BN adsorbed on Rh(111); rev-vdW-DF2; shortest bond from adsorbate B to surface Rh: 2.03 Å; shortest bond from adsorbate N to surface Rh: 2.07 Å; B-N bond length within the adsorbate: 1.41 Å